First-principles data

formula, symmetry, functional, magnetic moment [μB per atom]
MgCd3Te4, R3m, r2SCAN+D3, 0.00
lutetium oxide chloride (LuOCl), "R-3m, #166", rev-vdW-DF2, 0.00
vanadium phosphorus trisulfide (VPS3), "R-3, #148", r2SCAN+rVV10, 0.00
rutile HfO2, P42/mnm, DFT (r2SCAN), 0.00
Na2CdO2, C2/c, DFT (r2SCAN), 0.00
intermetallic Pd3Bi2, "P-6m2, #187", DFT (r2SCAN), 0.00
Nb2SiTe4, "P2_1/c, #14", r2SCAN+rVV10, 0.00
LiCoC2O6, "R-3, #148", DFT (r2SCAN), 0.00
TiGeO3, "R-3, #148", DFT (r2SCAN), 0.00
half-Heusler BiPtLu, -, DFT (r2SCAN), 0.00
RbCeAuSe3, Cmcm, r2SCAN+rVV10, 0.00
zirconium iridium platinum hydride (ZrIrPtH7), "C2/m, #12", DFT (r2SCAN), 0.00
barium nickel germanide (BaNi2Ge2), "C2/m, #12", r2SCAN+rVV10, 0.00
intermetallic MoTc2, "P6_3/mmc, #194", DFT (r2SCAN), 0.00
MgB2C4, "Cmcm, #63", DFT (r2SCAN), 0.00
CaB2C4, "C2, #5", DFT (r2SCAN), 0.00